Crystal & Symmetry & Functional & Remark & Formation enthalpy [eV atom⁻¹] \\
\hline
Nb-V-Ir compound Nb$_{2}$VIr$_{5}$ & Amm2, #38 & revTPSS & doubtful: it includes the strain energy of another functional's geometry & -0.51 \\
tetragonal double perovskite WZnSr$_{2}$O$_{6}$ & - & GGA-PBEsol & - & -2.54 \\
Sc-Rh-Pt compound Sc$_{3}$Rh$_{2}$Pt & P4/mmm, #123 & r²SCAN & - & -1.17 \\
BiAcKCsTe$_{4}$ & P2/m, #10 & HSE06 & - & -1.17 \\